First-principles data

* methylated amorphous SiO2 with 2.8 Si-CH3/nm² and 1.4 OH/nm² (model of SiOCH), reaction O-[C3H9Si]* + RuCpEt(CO)2 → O-Ru(C5H5)(CO)2* + [C3H9Si]Et (RuCpEt(CO)2 = dicarbonyl(cyclopentadienyl)(ethyl)ruthenium) at a full inhibitor layer of (dimethylamino)trimethylsilane (bound by SiMe3(NMe2) + H* → SiC3H9* + C2H7N; 0.7 per nm²), 1.45 nm² supercell: optB88-vdW//r2SCAN+rVV10 (remark: not checked against measurements; a higher saddle may lie on the way; a spectator ligand has slipped on or left its metal; one patch of a glass that a learned potential made; the slab may have a lower form) transition-state energy relative to the separated reactants 2.80 eV, activation energy from the adsorbed state 3.64 eV